Calculated properties

When an O atom (bonded to 2 In, 1 Ga and 1 Zn; 3.86 Å from the defect) at interstitial H (charge -1; as a hydroxyl; nearest metals Zn at 2.5 Å, Ga at 2.7 Å, In at 2.9 Å, Ga at 3.3 Å and Ga at 3.6 Å) in amorphous InGaZnO4 of low density (5.24 g/cm³) is calculated with LAK on r2SCAN geometries (remark: such values missed their lab check; a learned potential made the glass; metals trap two of the electrons, and in HSE06 such forms are almost never as stable as charge +1; includes a lasting rearrangement of the glass), the C_Q(¹⁷O) is -2.87 MHz.